Calculated properties

Q: What does r2SCAN meta-GGA give for CuZnAl (Imm2)?
A: The D(EF) is 0.20 per eV per atom.

Q: What does r2SCAN meta-GGA give for Ca8IrPd2 (C2/m)?
A: The D(EF) is 0.55 per eV per atom.